r2SCAN+rVV10//rev-vdW-DF2 run on CH3* dissociating into CH2* and H* on Co/Si-terminated CoSi (100) precovered with 6.8 CH3 per square nanometre, slab cell with a surface area of 1.17 nm² (remark: not checked against measurements; the layer rearranges into a higher form than its reference, and a lower one may exist; the slab's lower magnetic state isn't used) finished: reaction energy (each species adsorbed separately) = 0.31 eV
RPBE//r2SCAN+rVV10 run on β-Si3N4(0001) with 6.0 NH2 and 6.0 NH per nm², etch step (*N)2(*NH)SiF + HCl(g) → (*N)(*NH)SiClF + *NH (HCl breaking the Si-N back bond (to *N)), 1.50 nm² cell (remark: not checked against measurements) finished: reaction energy (from the separated reactants to the product) = 1.88 eV, reaction energy (from the separated reactants to the product, at the best site found) = 0.99 eV
PBE0-D3(BJ) on r2SCAN+rVV10 geometries run on a-SiC:H (42 at.% H, Si40C44H60), reaction Si-C + CH3OH → Si-OCH3 + H-C of one molecule with one Si-C bond, at a 1.86 Å scissile bond chosen as representative, where the attacked silicon has 1 H and 3 C ligands and the leaving carbon binds 4 Si, its other bonds at 95°, 104° and 109° to this one (remark: the same calculation in r2SCAN+rVV10 missed its lab check on reaction energies; the glass is a bond-switching model) finished: reaction energy (from the free gas and the empty glass, negative if favourable) = 1.24 eV
HSE06-D3(BJ)//r2SCAN+rVV10 run on clean Al-adatom AlN(000-1)-(2×2) surface, reaction GeH4(g) → GeH3* + H* (dissociative adsorption; GeH3 goes to the Al adatom and H to the N rest atom) at an adatom and the nearest rest atom (bare Al and bare N), in-plane supercell area 1.00 nm² (remark: not checked against measurements; other bonds change too; the product isn't quite the equation's) finished: reaction energy (from the separated reactants to the product) = -2.30 eV